formula & system & theory & remark & result \\
\hline
Si-O cleavage by aqueous acetic acid in a Si(OH)F2-OSiH3 cluster representing SiO2 & 3 further explicit waters, etchant at 1 mol/L, associative path & r2SCAN-D4/SMD//B3LYP-D4 & this method missed its lab check; the change with temperature is unreliable & lg(k/s⁻¹) per bond from Eyring theory at 80 °C and c(etchant) = 1 mol/L 0.8 \\
dissociative electron attachment to gas-phase C2F5Br forming CF3⁻ and CF2Br & parent molecule: bromopentafluoroethane & CCSD(T)//ωB97X-D3(BJ) & not checked against measurements & 0 K thermochemical limit for the reaction 2.21 eV \\